Calculated properties

With r2SCAN+rVV10, we obtain for a bilayer of α-In2Se3-type Al2Se3 (fourfold side up) on α-In2Se3-type Al2Se3 (fourfold side down) with its upper layer shifted 5/6 of the cell's long diagonal from AbBcA AbCcA stacking (sites lettered from the bottom, anions in capitals, AbBcA BcAaB is at 1/3) (remark: not checked against measurements) a relative stacking energy, referenced to AbBcA BcAaB of 44.16 meV per unit cell and a vertical separation between the closest atomic planes of neighboring layers of 3.637 Å.
With transition-state theory on rev-vdW-DF2//r2SCAN+rVV10, we obtain for the reaction WCl4* → WCl3* + Cl* (further dissociation; following WCl5 → WCl4* + Cl*; the grafted W is bonded to seven Cu of the surface) on Cu(111) clean surface (periodic surface cell, 0.88 nm²) (remark: not checked against measurements) a log₁₀ of the first-order rate constant for barrier crossing at 100 °C, in s⁻¹ of 9.3, a log₁₀ of the first-order rate constant for barrier crossing at 200 °C, in s⁻¹ of 10.1, a log₁₀ of the first-order rate constant for barrier crossing at 300 °C, in s⁻¹ of 10.7 and a log₁₀ of the first-order rate constant for barrier crossing at 400 °C, in s⁻¹ of 11.1.